Calculated properties

VMnP in P4/nmm, No. 129, biaxially strained by +3% in the (110) plane by PBEsol (remark: doubtful) -> total magnetic moment per atom 0.36 μB per atom
Pt3PdSi4 in Pm, No. 6 by PBEsol -> atomic volume 14.8 Å^3/atom
Sr2Cu3InO7 in Pmmm, No. 47, at a pressure of 2 GPa by PBEsol -> computed band gap 0.00 eV
GaAl3PAs3 in Cm, No. 8, uniaxially strained by +1.6% along [010] by WC -> harmonic mean of the directional hole effective masses 0.220 m_e, total energy per atom referenced to zero strain 1.917 meV atom⁻¹, uniaxial stress σ (positive in tension) 1.717 GPa
AlCu in P4/mmm, No. 123, (001) plane strained biaxially by +2.25%, remaining dimensions unchanged by PBEsol -> average nearest-neighbor distance 2.616 angstrom, shortest Cu nearest-neighbour distance 2.616 angstrom, d_max from Cu to its first coordination shell 2.881 angstrom
Nb3MoN4 in Pmm2, No. 25, uniaxially strained by +4.5% along [010] by r2SCAN -> d_max from N to its first coordination shell 2.269 angstrom, ⟨ε⊥⟩ -0.844 %
BaCuMnF6 in P-31c, No. 163 by PBE+U -> maximum site-projected spin moment 4.630 μB
SrCr2As2 in I4/mmm, +1.2% uniaxial strain along [001] by r2SCAN (remark: doubtful: it relaxed to a cell whose proportions differ from the given one's by over 8%) -> atomic volume 21.0 Å^3/atom